Computed values

rev-vdW-DF2 gives orthorhombic Hf₄O₄TeS₃ [Amm2] (remark: doubtful) a hole effective mass (harmonic mean over directions) of 0.334 m₀.